Computed values

DFT-PBE predicts that La$_{2}$CaMoO$_{6}$ [R$\bar{3}$] has a heat of formation of -2.86 eV/atom. DFT-PBEsol gives BaPbZr$_{2}$O$_{6}$ [Amm2] a m$_{e}$* of 0.62 m₀. DFT-PBEsol predicts that Cs$_{2}$CuF$_{6}$ [Fm$\bar{3}$m] (-1.5% biaxial strain in the (001) plane) has a DOS near E$_{F}$ (about ±0.2 eV) of 0.562 states/eV per atom, a spin polarisation of the electronic states near the Fermi level of 99.71 %, a largest atomic spin magnetic moment of 0.456 μB and a direction-averaged in-plane stress σ$_{ip}$ (positive for tension) of -0.244 GPa. DFT-PBEsol predicts that CrHfN2 [P4/mmm] has a volume of 10.3 Å³ per atom. DFT (LDA) gives NbW$_{3}$Se$_{8}$ [Pmm2] (-2% biaxial strain in the (010) plane) (remark: doubtful) a DOS near E$_{F}$ (about ±0.4 eV) of 0.283 states/eV per atom. WC gives RuPd$_{2}$Pt$_{3}$Si$_{3}$ [Amm2] (remark: doubtful: it includes the strain energy of another functional's geometry) a heat of formation of -0.62 eV/atom. LAK predicts that Pd$_{8}$In$_{2}$Se [P4/mmm] (+6.75% shear strain between [100] and [001]) has a DOS near E$_{F}$ (about ±0.4 eV) of 0.311 states/eV per atom. r2SCAN+rVV10 gives Zr$_{2}$SnTiO$_{8}$ [I$\bar{4}$2m] a volume of 10.9 Å³ per atom.